Q: What does r2SCAN give for the (010) facet of orthorhombic indium gallium arsenide (InGaAs2) (Pmc2_1, #26) (14.4 Å thick film)?
A: The ionization potential (IP) is 4.96 eV.

Task: estimate the HSE06 result for a neutral Zn vacancy defect (VZn) (site 1 of 3) in triclinic cadmium zinc telluride (CdZn3Te4) (P1, #1) (simulation box of 32 atoms).
Answer: calculated largest gap near EF 1.985 eV and calculated E_LUMO − E_HOMO 0.000 eV

Q: What does r2SCAN give for neutral antisite Si on the Rh sublattice (SiRh) in tetragonal titanium rhodium silicide (TiRh2Si) (I4/mmm, #139) (simulation box of 32 atoms)?
A: The density of states N(E) averaged over approximately EF ± 0.4 eV is 0.486 states/eV per atom.

Q: What does HSE06 give for tetragonal intermetallic Mg4ScRh5 (P4/mmm, #123)?
A: The density of states N(E) averaged over approximately EF ± 0.4 eV is 0.339 states/eV per atom.

Task: estimate the r2SCAN result for rhombohedral Sc8CN3S3 (R-3m, #166).
Answer: lattice parameter a 6.708 Å and unit-cell parameter c 17.38 Å

Task: estimate the r2SCAN+rVV10 result for trigonal mercury zinc sulfide (HgZn3S4) (P3m1, #156) (remark: doubtful: it includes the strain energy of another functional's geometry).
Answer: E_f -0.80 eV/atom

Q: What does r2SCAN give for the (11-20) rhombohedral Mg2Pb3S3Se2 surface (R-3m, #166) (4.0 Å thick film)?
A: The conduction band minimum below the vacuum level is 2.79 eV.

Q: What does r2SCAN give for a neutral Cu vacancy defect (VCu) in tetragonal intermetallic Ta3Cu2 (I4/mmm, #139) (simulation box of 25 atoms)?
A: The density of states N(E) averaged over approximately EF ± 0.4 eV is 0.558 states/eV per atom.

Q: What does PBEsol give for orthorhombic CoNi3Au2Cu2N2 (Fmmm, #69)?
A: The magnetic moment is 0.14 Bohr magnetons per atom.

Task: estimate the r2SCAN result for the (100) orthorhombic intermetallic WRh3 surface (Pmmn, #59) (6.5 Å thick film).
Answer: surface energy 2.68 J m-2

Task: estimate the PBEsol result for tetragonal intermetallic Ir3Rh (P4/mmm, #123).
Answer: density of states N(E) averaged over approximately EF ± 0.4 eV 1.011 states/eV per atom

Q: What does r2SCAN+D3(BJ) give for a neutral Ga vacancy defect (VGa) (site 3 of 4) in monoclinic indium gallium nitride (InGa4N5) (Cm, #8) (30-atom supercell, referenced to the pure elements)?
A: The formation enthalpy is 7.55 eV.

Q: What does rev-vdW-DF2 give for a substitutional vanadium impurity at the W site (next to 6 Te) in hexagonal WMoSeTe3 (P-6m2, #187) (1 out of 6)?
A: The lattice parameter a is 3.478 Å, the unit-cell parameter c is 27.57 Å, the mean distance between the dopant and its 6 nearest neighbours is 2.684 Å and the volumetric strain based on volume per atom is -0.263 %.

Task: estimate the LDA result for a two-dimensional crystal of monoclinic RhPoBr (C2/m, #12) (3-layer).
Answer: calculated bandgap 0.59 eV

Q: What does EAM (force field) give for tetragonal intermetallic Fe5PtPd3Ni (P4mm, #99)?
A: The cell volume per atom is 12.8 Å3/atom.

Task: estimate the r2SCAN result for the (001) ullmannite-type IrSbS surface (6.0 Å thick film).
Answer: surface energy 1.16 J m-2

Task: estimate the PBEsol result for the (11-20) facet of trigonal titanium nickel silicide (Ti2Ni3Si4) (P-3m1, #164) (3.8 Å thick film).
Answer: surface energy 1.86 J m-2

Task: estimate the WC result for the (010) facet of monoclinic cesium strontium zinc selenide (Cs2SrZn2Se4) (C2/m, #12) (4.2 Å thick film).
Answer: conduction band minimum below the vacuum level 2.48 eV

Task: estimate the vdW-DF3-opt2 result for a two-dimensional crystal of monoclinic nickel sulfide (NiS2) (P2_1/c, #14) (1L).
Answer: ionization potential (IP) 5.53 eV

Task: estimate the PBEsol result for monoclinic Ba4PbAt4 (C2/m, #12).
Answer: cell volume per atom 50.0 Å3/atom

Q: What does PBEsol give for a neutral Zn-on-Cd antisite (site 1 of 2) in MgCd2Zn3O6 (Pm) (24-atom cell, from the pure elements)?
A: The formation enthalpy is -1.01 eV.

Q: What does PBEsol+DMFT give for Pb substituting for Mn in L12 MnPt3 (Pm-3m) (1 in 8)?
A: The long-time d-shell moment in the paramagnet (maximum over sites) is 3.935 Bohr magnetons and the max. instantaneous d moment is 4.042 Bohr magnetons.

Q: What does PBEsol give for trigonal In5BN3P3 (P3m1, #156)?
A: The E_f is 0.06 eV/atom.

Task: estimate the HISS result for a (001) slab of cobalt rhodium telluride (CoRh2Te4) (approximately 12 Å thick, indexed in the ordered unit cell, with Se on the outermost Te sites).
Answer: calculated bandgap 0.00 eV